Simulation summary

With transition-state theory on r2SCAN+rVV10, we obtain for the reaction O-AlMeCl* + H2O → O-AlCl(OH)* + CH4 (co-reactant's ligand exchange; following O-H* + AlMe2Cl → O-AlMeCl* + CH4; the grafted Al is bonded to one O and one OH of the surface) on amorphous InGaZnO4 with 6.9 OH per nm² (1.16 nm² cell) (remark: this method missed its lab check on barriers; a higher saddle may lie on the way; one patch of a glass that a learned potential made; other bonds change too; the barrier may be largely the molecule's release from another site) a lg(k/s⁻¹), adsorbed state → TS, at 400 °C of 3.6.
Calculations on the reaction H* + H* → H2(g) (recombinative desorption) at the two atoms of one dimer (Si-H and Si-H) on otherwise clean Si(001)-2×1 with one C atom in the nearest like top site not bonded to the site (periodic surface cell, 2.36 nm²) with transition-state theory on rev-vdW-DF2//r2SCAN+rVV10 (remark: r2SCAN+rVV10 missed its lab check on barriers) yield a log10 of the rate constant in s⁻¹ at 400 °C of -3.3, a log10 of the rate constant in s⁻¹ at 600 °C of 0.6, a log10 of the rate constant in s⁻¹ at 800 °C of 3.0 and a log10 of the rate constant in s⁻¹ at 1000 °C of 4.7.